The recoil ejection of Ge from the surface of bare p(2×2)-reconstructed Si₀.₅Ge₀.₅(100) surface with buckled dimers (kick along the outward normal to the Ge atom, which has 2 Ge-Ge and 1 Ge-Si bonds to the surface and is outermost, 1.22 nm² cell at 0 K) was studied in PBEsol on r2SCAN geometries (remark: not checked against measurements), where its energy to remove a neutral Ge atom to infinity without relaxation equals 5.57 eV.
The recoil ejection of SiF from the surface of HF-modified Si(100) (0.8 HF nm⁻² added to the bare p(2×2) buckled-dimer surface) (SiF group with 3 Si–Si bonds to the solid and its Si at 1.49 Å below the outermost atom, launched as a whole along the outward normal, 1.18 nm² surface cell, T = 0 K) was studied in PBEsol on r2SCAN geometries (remark: the same calculation in r2SCAN missed its lab check on differences between elements' cohesive energies), where its energy to remove a neutral SiF fragment to infinity without any relaxation equals 6.10 eV.
Within PBEsol on r2SCAN geometries, the recoil ejection of NH from the surface of β-Si3N4(0001) with 6.0 OH and 6.0 NH per nm² (kick along the outward normal to the group NH as a whole, which has 2 N-Si bonds to the surface and whose N lies 1.35 Å below the highest atom, 1.50 nm² cell at 0 K) (remark: not checked against measurements) is found to have an energy to remove a neutral NH fragment to infinity without any relaxation of 7.85 eV.
The recoil ejection of TiO from the surface of initially bare TiN(100), then modified (N replaced by 2 O: 1.4 per nm²) (kick along the outward normal to the group TiO as a whole, which has 4 Ti-N and 1 Ti-O bonds to the surface and whose Ti lies 1.65 Å below the highest atom, 0.71 nm² cell at 0 K) was studied in DFT-r2SCAN (remark: not checked against measurements), where its energy to remove a neutral TiO fragment to infinity without any relaxation equals 7.35 eV.
Within r2SCAN+rVV10 on r2SCAN geometries, the recoil ejection of OH from the surface of α-quartz SiO2(0001) with 9.7 geminal silanols per nm² (OH with 1 O-Si bond to the surface given a translational kick straight out along the normal, its O starting 0.01 Å under the highest atom, in a 1.44 nm² cell at 0 K) (remark: not checked against measurements) is found to have an energy to remove a neutral OH fragment to infinity without any relaxation of 6.45 eV.
Within HSE06 on r2SCAN geometries, the recoil ejection of Hf from the surface of rearranged form of bare monoclinic HfO2(001) (kick along the outward normal to the Hf atom, which has 5 Hf-O bonds to the surface and lies 0.92 Å below the highest atom, 1.06 nm² cell at 0 K) (remark: not checked against measurements) is found to have an energy to remove a neutral Hf atom to infinity without relaxation of 23.26 eV.